Simulation summary

Formula; Symmetry; System; Method; Remark; Result
Si0.5Ge0.5(100)-(2×1), with one Cl on each dimer atom; -; etch step (*Ge)(*GeCl)(*Si)SiCl + Cl2(g) → (*Ge)(*Si)SiCl2 + *GeCl2 (Cl2 breaking the Si-Ge dimer bond), 1.22 nm² cell; rev-vdW-DF2//r2SCAN+rVV10; "not checked against measurements; one random arrangement of the alloy"; "adsorption energy before reaction (negative if bound) -0.19 eV; reaction energy from the separated reactants to the product -1.58 eV; reaction energy ΔE = E(product) − E(separated reactants), most favorable site found -1.69 eV"
amorphous Si3N4 with 4.3 NH2 and 4.3 NH per nm²; -; "reaction [C2H3O2]* + MoF6 → F* + [C2H3O2]MoF5 at a full inhibitor layer of acetic acid (bound by AcOH + NH2* → C2H3O2* + NH3; 4.3 per nm²), less one molecule per cell,, 1.16 nm² cell, gas at 10 Pa"; transition-state theory on HSE06-D3(BJ)//r2SCAN+rVV10; "not checked against measurements; a higher saddle may lie on the way; an unconfirmed saddle; its edge-sharing tetrahedra may be unusually reactive; its electronic state is in doubt; one patch of a glass that a learned potential made; the slab has a lower form; with estimated vibrations"; decadic logarithm of the rate coefficient in s⁻¹ for reaction out of the adsorbed state at 400 °C 1.3
a-InGaO (In:Ga = 1:5); -; "O atom (bonded to 1 In and 3 Ga; to 1 In and 2 Ga without the defect; 3.02 Å from the defect) at an O vacancy (charge 0; the missing O was bonded to 3 Ga; nearest metals Ga at 1.5 Å, Ga at 1.8 Å, Ga at 2.1 Å, Ga at 3.2 Å and Ga at 3.5 Å)"; DFT-r2SCAN; "not checked against measurements; a learned potential made the glass; with the core hole its sign may differ"; "initial-state O 1s core-level shift (CLS) from the mean O binding energy in the defect-free film -0.28 eV; initial-state oxygen 1s core-electron binding energy minus that of the same atom without the defect 0.04 eV"
layered hexagonal (held flat) ZnO with Mg on 25% of the cation sites; -; stress-free, one quasi-random Zn36Mg12O48 cell; DFT (LDA); not checked against measurements; "unit-cell edge length a 3.398 Å; c-axis lattice constant 4.327 Å"
surface reaction COOH_ads → CO_ads + OH_ads at the Al-terminated (001) surface of θ-CuAl2; -; -; optB88-vdW//rev-vdW-DF2; not checked against measurements; reaction energy at infinite separation of the adsorbed species -0.79 eV
Ga2O3 in the amorphous phase; -; "O atom (neighbours Ga at 1.83 Å (which has 4 O), Ga at 1.85 Å (4 O), Ga at 1.99 Å (4 O); 2.99 Å from the defect) at an O vacancy holding one H (charge 0; as H on metal; the missing O was bonded to 3 Ga; nearest metals Ga at 1.9 Å, Ga at 2.0 Å, Ga at 2.4 Å, Ga at 3.4 Å and Ga at 3.6 Å)"; HSE06 on r2SCAN geometries; "not checked against measurements; a learned potential made the glass; it may ionize in a larger cell; this form is never the stable one in HSE06"; "one-third of the trace of the ¹⁷O hyperfine tensor -204 MHz; smallest-magnitude principal value of the ¹⁷O hyperfine tensor -198 MHz; principal ¹⁷O hyperfine coupling constant of intermediate magnitude -199 MHz; principal ¹⁷O hyperfine coupling constant of largest magnitude -216 MHz"
Cu(111) (clean surface); -; "reaction [CHO2]* + HfCp(NMe2)3 → NMe2* + [CHO2]Hf(C5H5)(NMe2)2* (HfCp(NMe2)3 = (cyclopentadienyl)tris(dimethylamido)hafnium) at a full inhibitor layer of HCOOH (bound by HCOOH → CHO2* + ½ H2; 6.7 per nm²), less one molecule per cell,, 1.48 nm² of surface per supercell"; rev-vdW-DF2//r2SCAN+rVV10; "not checked against measurements; an unconfirmed saddle"; "transition-state level, with the zero of energy at the separated reactants -0.29 eV; Ea from the adsorbed state 0.51 eV"
beta-NiH; -; at the r2SCAN equilibrium geometry; PBEsol + Boltzmann transport with a constant mean free path; the same calculation in r2SCAN missed its lab check; ordinary low-field Hall coefficient RH at 295 K (negative for electrons) -0.246 ×10⁻¹⁰ m³/C
gas-phase dissociation AuMe2(PMe3)⁻ (in loosely held pieces) → AuMe(PMe3) + CH3⁻; -; -; ωB97M-V//ωB97X-D3(BJ); not checked against measurements; E_diss at 0 K 2.18 eV
hydrogen at the [1-10] tilt Σ3 (112) symmetric coincidence-site-lattice grain boundary in BCC W; -; one solute per 0.74 nm² of boundary area; DFT-r2SCAN; not checked against measurements; energy change on moving the solute from an interstitial site in bulk W to its most stable site on either fracture surface -2.01 eV
hydroxylated monoclinic HfO2(-111), with 2.3 terminal OH and 2.3 bridging OH per nm²; -; reaction aniline → NHPh* + H* (by N-H scission), 1.31 nm² cell; rev-vdW-DF2//r2SCAN+rVV10; "not checked against measurements; the reference surface relaxed to a lower form; the surface rearranged as it relaxed"; ΔEr for forming the adsorbed products from the non-interacting reactants, with the surface annealed -0.79 eV
dissociation of cyclo[C(CH2CH3)(SiH3)CHCHCHCH]* into cyclo[C(CH2CH3)(SiH2)CHCHCHCH]* and H* on the Si-terminated IrSi(011) surface (axes b < a < c); -; -; rev-vdW-DF2; not checked against measurements; reaction energy at infinite separation of the adsorbed species -1.47 eV
HfZrO4; P-1; interstitial C, an ordered alloy; DFT-HSE06; "a lower state may be missing; the host's gap may be too narrow; this method missed its lab check"; "(4+/2+) charge transition level above the VBM 2.34 eV; (4+/2+) charge transition level below the CBM 3.11 eV"
a-GaZnO (Ga:Zn = 1:1); -; "Ga atom (neighbours O at 1.81, 1.84, 1.84 and 1.85 Å; nearest metal Ga at 2.97 Å; 3.82 Å from the defect) at an O vacancy (charge +1; the missing O was bonded to 2 Ga and 1 Zn; nearest metals Ga at 1.8 Å, Ga at 1.9 Å, Zn at 2.6 Å, Ga at 3.5 Å and Ga at 3.8 Å)"; DFT-r2SCAN; "not checked against measurements; a learned potential made the glass; this method's Ga and In couplings were 30 to 70% too small in two measured radicals; the isotropic part lacks core polarization; this form is never the stable one in HSE06"; "⁶⁹Ga isotropic hyperfine coupling constant -16.0 MHz; ⁶⁹Ga hyperfine tensor principal component with the smallest absolute value -15.4 MHz; principal ⁶⁹Ga hyperfine coupling constant of intermediate magnitude -16.0 MHz; largest-magnitude principal value of the ⁶⁹Ga hyperfine tensor -16.6 MHz"
dimerized Ge(100)-(2×1) surface saturated with one H atom per dimer atom; -; reaction Ge-H* + SiMe3(NMe2) → Ge-SiMe3* + HNMe2 (SiMe3(NMe2) = (dimethylamino)trimethylsilane), supercell area 1.28 nm², p_gas = 10 Pa; transition-state theory on r2SCAN+rVV10; this method missed its lab check on sticking probabilities; "lg(r_net / s⁻¹) per site, competing pathways excluded, T = 150 °C -9.0; lg(r_net / s⁻¹) per site, competing pathways excluded, T = 250 °C -7.6; lg(r_net / s⁻¹) per site, competing pathways excluded, T = 350 °C -6.7; lg(r_net / s⁻¹) per site, competing pathways excluded, T = 450 °C -6.0"
amorphous Al2O3 with 7.2 OH/nm²; -; "reaction [C4H12NSi]* + Mo(C6H6)2 → [C4H12NSi]Mo(C6H6)* + C6H6 at a full inhibitor layer of bis(dimethylamino)dimethylsilane (bound by SiMe2(NMe2)2 + H* → SiC4H12N* + C2H7N; 1.8 per nm²), less one molecule per cell,, 1.11 nm² of surface per supercell"; r2SCAN+rVV10; "not checked against measurements; a structure isn't fully relaxed; one patch of a glass that a learned potential made; the slab has a lower form"; overall reaction energy, separated reactants to separated products 1.63 eV